DFT results

Ni(111) with adsorbed CH₃C(CH)(CH₃)NH₂
functional: rev-vdW-DF2
shortest C–Ni bond length between adsorbate and surface: 1.91 Å
shortest H–Ni bond length between adsorbate and surface: 1.81 Å
shortest N–Ni bond length between adsorbate and surface: 2.01 Å
carbon–hydrogen bond length in the adsorbate: 1.15 Å
d_max(C-C) within the adsorbate: 1.54 Å
carbon–nitrogen bond length in the adsorbate: 1.52 Å